According to LDA, W2MoSe3STe2 in P1 (P1 order with 46% unlike pairs) (remark: doubtful: it includes the strain energy of another functional's geometry) has an enthalpy of formation of -0.47 eV atom⁻¹.

According to PBEsol, strontium zincate in P4/mmm has an enthalpy of formation of -1.99 eV atom⁻¹.

According to r²SCAN, InTiTe2 in P4/mmm has an enthalpy of formation of -0.46 eV atom⁻¹.

At the HSE06 level, GaZnLa in C2/m (remark: doubtful: it includes the strain energy of another functional's geometry) shows an enthalpy of formation of -0.62 eV atom⁻¹.

According to PBEsol, Nb4Fe2NiPtSn4 in I-4 has an enthalpy of formation of -0.37 eV atom⁻¹.

According to LDA, RuO4 in C2/c has an enthalpy of formation of -0.99 eV atom⁻¹. In the lab, it shows a formation enthalpy of -240 kJ/mol (monoclinic, 298 K).

According to HSE06, Al6CuPtRu in P4mm (remark: doubtful: it includes the strain energy of another functional's geometry) has an enthalpy of formation of -0.50 eV atom⁻¹.

At the LDA level, NbMo3S2Se6 in P-6m2 (remark: doubtful: it includes the strain energy of another functional's geometry) shows an enthalpy of formation of -0.84 eV atom⁻¹.

According to PET-OMat-S (machine-learned potential), La2Mo2C3 in C2/m has an enthalpy of formation of -0.26 eV atom⁻¹.

According to WC, In5Ag in P4/mmm (remark: doubtful: it includes the strain energy of another functional's geometry) has an enthalpy of formation of 0.00 eV atom⁻¹.

At the rVV10 level, C4H3IN2 in Pnma shows an enthalpy of formation of 0.00 eV atom⁻¹.

At the PBEsol level, PdNi6Co3Sn2 in P-3m1 shows an enthalpy of formation of 0.03 eV atom⁻¹.

At the MACE-MPA-0 (machine-learned potential) level, Cd2Pb3Te5 in R-3m shows an enthalpy of formation of -0.38 eV atom⁻¹.

At the LDA level, Al2Sr in P6/mmm shows an enthalpy of formation of -0.23 eV atom⁻¹.

According to r2SCAN+rVV10, AlCd3Pd4 in I4/mmm has an enthalpy of formation of -0.55 eV atom⁻¹.

At the AM05 level, Al4Sb3Se in Cmmm (remark: doubtful: it includes the strain energy of another functional's geometry) shows an enthalpy of formation of -0.09 eV atom⁻¹.